Compound & Case & Method & Remark & Result \\
\hline
complexation equilibrium [Co(C₃H₂O₄)(H₂O)₄](aq) + C₃H₂O₄²⁻(aq) ⇌ [Co(C₃H₂O₄)₂(H₂O)₂]²⁻(aq) + 2 H₂O & ligand, in any protonation state: malonate & PBE0-D3(BJ)/SMD//B3LYP-D4 with 12 explicit outer waters & the same calculation in ωB97M-V/SMD missed its lab check; the method's mean absolute error on like measurements is 2.2 log units & lg K for complex formation at 25 °C 4.3 \\
reaction [Al(H₂O)₆]³⁺ + C₄H₂O₄²⁻ ⇌ [Al(C₄H₂O₄)(H₂O)₄]⁺ + 2 H₂O in aqueous solution & ligand, in any protonation state: maleate & ωB97M-V/SMD//B3LYP-D4 with 12 explicit outer waters plus a DLPNO-CCSD(T) correction found without them & the same calculation in ωB97M-V/SMD missed its lab check; the method's mean absolute error on like measurements is 2.3 log units & lg K for complex formation at 25 °C 8.3 \\
[Co(H₂O)₆]²⁺(aq) + C₇H₆N₂(aq) ⇌ [Co(C₇H₆N₂)(H₂O)₅]²⁺(aq) + H₂O & ligand, in any protonation state: benzimidazole & r²SCAN-D4/SMD//B3LYP-D4 with no outer waters & the same calculation in ωB97M-V/SMD missed its lab check; the method's mean absolute error on like measurements is 8.8 log units & lg K for complex formation at 25 °C 2.1 \\
the aqueous equilibrium [Cu(H2O)6]²⁺ + C3H4N2 ⇌ [Cu(C3H4N2)(H2O)5]²⁺ + H2O & ligand, in any protonation state: pyrazole & PBE0-D3(BJ)/SMD//B3LYP-D4 with 12 explicit outer waters & the same calculation in ωB97M-V/SMD missed its lab check; the method's mean absolute error on like measurements is 2.2 log units & lg K for complex formation at 25 °C 4.4 \\
aqueous equilibrium [Fe(H2O)6]³⁺ + C10H12N2O8⁴⁻ ⇌ [Fe(C10H12N2O8)(H2O)]⁻ + 5 H2O & ligand, in any protonation state: ethylenediaminetetraacetate & ωB97M-V/C-PCM//B3LYP-D4 with no outer waters & the same calculation in ωB97M-V/SMD missed its lab check; a ligand is largely a radical, so the oxidation state is only formal & lg K for complex formation at 25 °C 95.6 \\
reaction [In(H₂O)₆]³⁺ + C₇H₆N₂ ⇌ [In(C₇H₆N₂)(H₂O)₅]³⁺ + H₂O in aqueous solution & ligand, in any protonation state: benzimidazole & ωB97M-V/SMD//B3LYP-D4 with no outer waters & this method missed its lab check; the method's mean absolute error on like measurements is 8.1 log units & lg K for complex formation at 25 °C 5.0; standard molar Gibbs energy of reaction at 25 °C -28.5 kJ mol⁻¹ \\
reaction [In(H₂O)₆]³⁺ + C₄H₅NO₄²⁻ ⇌ [In(C₄H₅NO₄)(H₂O)₃]⁺ + 3 H₂O in aqueous solution & ligand, in any protonation state: L-aspartate & LC-ωPBE-D3(BJ)/SMD//B3LYP-D4 with no outer waters & the same calculation in ωB97M-V/SMD missed its lab check; the method's mean absolute error on like measurements is 8.8 log units & lg K for complex formation at 25 °C 30.0 \\
ligand exchange reaction [Ru(H₂O)₆]³⁺ + CHN₄⁻ → [Ru(CH₂N₄)(OH)(H₂O)₄]²⁺ + H₂O in water & ligand, in any protonation state: tetrazolate & LC-ωPBE-D3(BJ)/SMD//B3LYP-D4 with no outer waters & the same calculation in ωB97M-V/SMD missed its lab check; the method's mean absolute error on like measurements is 8.8 log units & lg K for complex formation at 25 °C 20.7 \\
reaction of [GaF₂(H₂O)₄]⁺ with F⁻ in water to give dissolved [GaF₃(H₂O)₃] and H₂O & - & ωB97M-V/SMD//B3LYP-D4 with 12 explicit outer waters & this method missed its lab check; the method's mean absolute error on like measurements is 1.8 log units & lg K for complex formation at 25 °C 3.6; standard molar Gibbs energy of reaction at 25 °C -20.4 kJ mol⁻¹ \\
aqueous-phase ligand exchange [Ga(H₂PO₄)(H₂O)₅]²⁺ + H₂PO₄⁻ → [Ga(H₂PO₄)₂(H₂O)₄]⁺ + H₂O & ligand, in any protonation state: phosphate & PBE0-D3(BJ)/SMD//B3LYP-D4 with no outer waters & the same calculation in ωB97M-V/SMD missed its lab check; the method's mean absolute error on like measurements is 8.8 log units & lg K for complex formation at 25 °C 10.8 \\
aqueous-phase ligand exchange [Co(H₂O)₆]²⁺ + H₂PO₄⁻ → [Co(H₂PO₄)(H₂O)₅]⁺ + H₂O & ligand, in any protonation state: phosphate & ωB97M-V/SMD//B3LYP-D4 with 12 explicit outer waters & this method missed its lab check; the method's mean absolute error on like measurements is 1.8 log units & lg K for complex formation at 25 °C 1.9; standard molar Gibbs energy of reaction at 25 °C -11.0 kJ mol⁻¹ \\
aqueous complexation of the [Cu(H₂O)₄]⁺ cation by the C₃H₆NO₂⁻ anion to produce [Cu(C₃H₆NO₂)(H₂O)] + 3 H₂O & ligand, in any protonation state: L-alaninate & r²SCAN-D4/SMD//B3LYP-D4 with 12 explicit outer waters & the same calculation in ωB97M-V/SMD missed its lab check; the method's mean absolute error on like measurements is 1.9 log units & lg K for complex formation at 25 °C 7.5 \\
the aqueous equilibrium [Cu(NH3)5]²⁺ + NH3 ⇌ [Cu(NH3)6]²⁺ & - & PBE0-D3(BJ)/SMD//B3LYP-D4 with no outer waters & the same calculation in ωB97M-V/SMD missed its lab check; the method's mean absolute error on like measurements is 8.8 log units & lg K for complex formation at 25 °C -2.1 \\
ligand substitution [Cu(H₂O)₄]⁺ + NCS⁻ → [Cu(NCS)(H₂O)₃] + H₂O in aqueous solution & ligand, in any protonation state: thiocyanate & ωB97M-V/C-PCM//B3LYP-D4 with no outer waters & the same calculation in ωB97M-V/SMD missed its lab check & lg K for complex formation at 25 °C 7.3 \\
ligand substitution [Fe(H₂O)₆]²⁺ + C₂H₇NO ⇄ [Fe(C₂H₇NO)(H₂O)₄]²⁺ + 2 H₂O in aqueous medium & ligand, in any protonation state: ethanolamine & PBE0-D3(BJ)/SMD//B3LYP-D4 with 12 explicit outer waters & the same calculation in ωB97M-V/SMD missed its lab check; the method's mean absolute error on like measurements is 2.2 log units & lg K for complex formation at 25 °C 6.3 \\
aqueous equilibrium [Ni(SO4)(H2O)5] + SO4²⁻ ⇌ [Ni(SO4)2(H2O)4]²⁻ + H2O & ligand, in any protonation state: sulfate & LC-ωPBE-D3(BJ)/SMD//B3LYP-D4 with no outer waters & the same calculation in ωB97M-V/SMD missed its lab check; the method's mean absolute error on like measurements is 8.8 log units & lg K for complex formation at 25 °C 7.2 \\
ligand-exchange reaction [Cu(H₂O)₄]⁺ + C₇H₆N₂ → [Cu(C₇H₆N₂)(H₂O)₂]⁺ + 2 H₂O in aqueous solution & ligand, in any protonation state: benzimidazole & PBE0-D3(BJ)/SMD//B3LYP-D4 with no outer waters & the same calculation in ωB97M-V/SMD missed its lab check; the method's mean absolute error on like measurements is 8.8 log units & lg K for complex formation at 25 °C 8.1 \\
reaction [Al(H₂O)₆]³⁺ + CH₄N₂O ⇌ [Al(CH₄N₂O)(H₂O)₅]³⁺ + H₂O in aqueous solution & ligand, in any protonation state: urea & ωB97M-V/SMD//B3LYP-D4 with 12 explicit outer waters plus a DLPNO-CCSD(T) correction found without them & the same calculation in ωB97M-V/SMD missed its lab check; the method's mean absolute error on like measurements is 2.3 log units & lg K for complex formation at 25 °C 0.2 \\
ligand-exchange reaction [Ag(NH₃)(H₂O)₃]⁺ + NH₃ → [Ag(NH₃)₂]⁺ + 3 H₂O in aqueous solution & - & ωB97M-V/C-PCM//B3LYP-D4 with no outer waters & the same calculation in ωB97M-V/SMD missed its lab check & lg K for complex formation at 25 °C 7.1 \\
reaction of [Al(C₂H₅NO₂)(OH)(H₂O)₄]²⁺ with C₂H₄NO₂⁻ in water to give [Al(C₂H₄NO₂)₂(H₂O)₂]⁺ and 3 H₂O & ligand, in any protonation state: glycinate & PBE0-D3(BJ)/SMD//B3LYP-D4 with 12 explicit outer waters & the same calculation in ωB97M-V/SMD missed its lab check; the method's mean absolute error on like measurements is 2.2 log units & lg K for complex formation at 25 °C 10.0 \\
replacement of H₂O in [AuBr₃(H₂O)] by Br⁻ to form [AuBr₄]⁻ in aqueous solution & - & LC-ωPBE-D3(BJ)/SMD//B3LYP-D4 with no outer waters & the same calculation in ωB97M-V/SMD missed its lab check; the method's mean absolute error on like measurements is 8.8 log units & lg K for complex formation at 25 °C 15.8 \\
ligand substitution [Zn(H₂O)₆]²⁺ + SO₃²⁻ ⇄ [Zn(SO₃)(H₂O)₅]⁰ + H₂O in aqueous medium & ligand, in any protonation state: sulfite & PBE0-D3(BJ)/SMD//B3LYP-D4 with no outer waters & the same calculation in ωB97M-V/SMD missed its lab check; the method's mean absolute error on like measurements is 8.8 log units & lg K for complex formation at 25 °C 16.1 \\
reaction [In(NH₂OH)(H₂O)₅]³⁺ + NH₂OH ⇌ [In(NH₂OH)₂(H₂O)₄]³⁺ + H₂O in aqueous solution & ligand, in any protonation state: hydroxylamine & PBE0-D3(BJ)/SMD//B3LYP-D4 with 12 explicit outer waters & the same calculation in ωB97M-V/SMD missed its lab check; the method's mean absolute error on like measurements is 2.2 log units & lg K for complex formation at 25 °C 1.9 \\
aqueous-phase ligand exchange [Ru(C₆H₄O₂)(H₂O)₄]⁺ + C₆H₄O₂²⁻ → [Ru(C₆H₄O₂)₂(H₂O)₂]⁻ + 2 H₂O & ligand, in any protonation state: catecholate & ωB97M-V/SMD//B3LYP-D4 with 12 explicit outer waters & this method missed its lab check; the method's mean absolute error on like measurements is 1.8 log units & lg K for complex formation at 25 °C 20.6; standard molar Gibbs energy of reaction at 25 °C -117.7 kJ mol⁻¹ \\